Calculated properties

At the GGA-PBEsol level, Hf substituting for Ta (site 1 of 2) in Bi4Ta2O11 [P-1] (1 in 4) (remark: doubtful: the cell isn't fully relaxed) shows a substitution energy of 0.41 eV.
According to SevenNet-l3i5 (machine-learned potential), the Au_Si defect (site 1 of 3) in orthorhombic BaSi2 (1 in 32) has a substitution energy of -0.21 eV.
At the r²SCAN level, the P_Cu defect in calcium copper oxide (Ca2CuO3) [Immm] (1 in 5) shows a substitution energy of -1.64 eV.
According to HSE, the Sb_Cr defect in α-Cr (1 in 32) has a substitution energy of 0.92 eV.
At the optPBE-vdW level, the In_Sb defect in Sc4CuC2Sb [P-6m2] (1 in 4) (remark: doubtful: it includes the strain energy of another functional's geometry) shows a substitution energy of 0.55 eV.
According to SevenNet-0 (machine-learned potential), the K_Ba defect in double perovskite Ba2MgUO6 (1 in 8) has a substitution energy of 3.21 eV.
At the r²SCAN level, the Ge_Si defect in nickel silicide (Ni7Si) [Fm-3m] (1 in 4) (remark: doubtful) shows a substitution energy of 0.75 eV.
At the r²SCAN level, the In_Mg defect in intermetallic MgRh2 [Fd-3m] (1 in 8) shows a substitution energy of 0.34 eV.
According to r2SCAN+D3(BJ), the Bi_Te defect (site 1 of 4) in gold gallium telluride (AuGaTe2) [P1] (1 in 12) has a substitution energy of 0.68 eV.
At the mBEEF level, the As_S defect (next to 3 W) in W3VS6Se2 [Imm2] (1 in 12) (remark: doubtful: it includes the strain energy of another functional's geometry) shows a substitution energy of 2.12 eV.
According to GGA-PBEsol, the Ni_Cu defect in barium iridium copper oxide (Ba2IrCuO6) [Fm-3m] (1 in 4) (remark: doubtful) has a substitution energy of -0.62 eV.
At the r2SCAN+rVV10 level, Bi substituting for Se (next to 1 Mo and 2 W) in W2TiMoSe8 [Pmm2] (1 in 16) shows a substitution energy of 2.39 eV.